- MgB2C2 (100) surface [Pnnm, No. 58]: r2SCAN r2SCAN molecular adsorption energy of CH4 -0.24 eV
- SrPtZn [Pnma, No. 62]: r2SCAN shear modulus 30 GPa, tensile modulus 79 GPa
- K2Ba2O3 [R-3m, No. 166]: HSE06 calculated min. direct gap 4.02 eV
- NiCu2Au5 [Pbam]: r2SCAN bulk modulus K 162 GPa
- Ba3AgRu2O9 [P6_3/mmc, No. 194]: r2SCAN magnetic moment 0.00 μB/atom
- olivine-type NaErGeO4: HSE06 (remark: 4f levels left out) calculated band gap Eg 5.52 eV
- TlMg3In5Te12 [C2, No. 5]: r2SCAN+rVV10 bulk modulus K 27 GPa
- LaGa3Te6 [I4/mcm]: r2SCAN+rVV10 density 5.68 g/cm3, energy above the convex hull of competing phases 67 meV atom⁻¹, atomization energy per atom 3.54 eV per atom, density of states at the Fermi level 0.07 per eV per atom
- AlN: r2SCAN density 3.27 g/cm3, energy above the convex hull of competing phases -1623 meV atom⁻¹, atomization energy per atom 5.82 eV per atom [measured: density 3.26 g/cm³ (hexagonal, theoretical), cohesive energy 267 kcal/mol (four-coordinate structure)]
- Mg2NiIn8 [P4/mmm, No. 123]: r2SCAN E_form -0.08 eV per atom
- Mn2Si [P4/nmm, No. 129]: r2SCAN E_form -0.12 eV per atom
- KTiO(OH)3 [R-3, No. 148]: HSE06 calculated band gap Eg 6.77 eV
- Fe2Al3 [C2/m, No. 12]: r2SCAN spin polarization P of the electric current (P < 0 for minority spin) 0.00 %, minimum plasma frequency over all directions 1.85 eV, largest principal plasma frequency 3.66 eV, ρλ figure of merit 19.7 10⁻¹⁶ Ω m², product of bulk resistivity and mean free path along the most favourable axis 10.7 10⁻¹⁶ Ω m², ρλ along the worst axis 42.3 10⁻¹⁶ Ω m²
- KBa3Sr4Ir4Ta4O24 [P-43m], neutral O vacancy, O-rich: r2SCAN formation energy 4.45 eV
- In4GaTe5 [Cm, No. 8]: r2SCAN+rVV10 shear modulus 14 GPa, tensile modulus 34 GPa
- Na2ZnH2Te [Pmmn, No. 59]: an optimally tuned hybrid (PBE-based, with a spin-orbit correction) calculated difference between the minimum direct gap and the fundamental gap with the optimally tuned hybrid functional 0.35 eV